Simulation summary

* Ba₂LaTaO₆ [R-3, rhombohedral], -1.2% biaxial strain in the (10-10) plane: r²SCAN strain-induced change in total energy 2.028 meV atom⁻¹, average of the two in-plane principal stresses (tension taken as positive) -1.957 GPa